Crystal, Space group, Theory, Remark, Result
Tb3InN, Pm-3m, r2SCAN, -, C11 193 GPa; C12 43.7 GPa; C44 66.0 GPa
Nb2S, C2/m, r2SCAN, -, C46 -7.1 GPa
double perovskite Nd2MgIrO6, -, r2SCAN, -, C11 243 GPa; C12 166 GPa; C13 113 GPa; C22 228 GPa; C23 116 GPa; C33 299 GPa
Pb(AsF6)F, "P-1, triclinic", r²SCAN+rVV10, -, C11 89.8 GPa; C12 23.7 GPa; C13 17.0 GPa; C22 84.0 GPa; C23 32.3 GPa; C33 60.8 GPa
FePt3Sb8, "P2/m, monoclinic", r2SCAN, -, C11 145 GPa; C12 95.5 GPa; C13 63.0 GPa; C22 141 GPa; C23 44.4 GPa; C33 231 GPa
KNi2In9, "P6/mmm, hexagonal", r2SCAN, -, C11 89.7 GPa; C12 42.1 GPa; C13 26.5 GPa; C33 89.9 GPa; C44 21.8 GPa
Nb2V3Mo6, "C2/m, monoclinic", r2SCAN, -, C11 329 GPa; C12 166 GPa; C13 199 GPa; C22 341 GPa; C23 194 GPa; C33 301 GPa
BiNi2SnO6, "R3, rhombohedral", r²SCAN+U, -, C15 5.2 GPa
YPdSi2, Pnma, r2SCAN, -, C11 194 GPa; C12 97.2 GPa; C13 73.9 GPa; C22 209 GPa; C23 79.2 GPa; C33 198 GPa
Ba3NbO6, P1, r2SCAN, -, C45 -3.9 GPa; C46 1.8 GPa; C56 0.1 GPa
PdPtAgIn, "F-43m, cubic", r2SCAN, elastically unstable, C11 136 GPa; C12 164 GPa; C44 76.4 GPa
Y2HfN3, "P-3m1, trigonal", r2SCAN, -, C11 398 GPa; C12 102 GPa; C13 110 GPa; C33 401 GPa; C44 157 GPa; C14 10.5 GPa
Ba2La2Si4O13, "P-1, triclinic", r2SCAN, -, C11 189 GPa; C12 61.7 GPa; C13 65.3 GPa; C22 131 GPa; C23 80.2 GPa; C33 120 GPa
C3H6KNO5, "P21/c, monoclinic", r²SCAN+rVV10, -, C44 13.2 GPa; C55 11.0 GPa; C66 10.9 GPa; C15 2.2 GPa; C25 -1.7 GPa; C35 2.7 GPa
BaV2O5, "Pmmn, orthorhombic", r²SCAN+U, -, C11 187 GPa; C12 93.7 GPa; C13 52.4 GPa; C22 109 GPa; C23 43.2 GPa; C33 60.1 GPa
La3Ga4Al2, "C2/m, monoclinic", r2SCAN, -, C44 58.7 GPa; C55 49.1 GPa; C66 57.7 GPa; C15 -13.9 GPa; C25 -1.4 GPa; C35 -12.5 GPa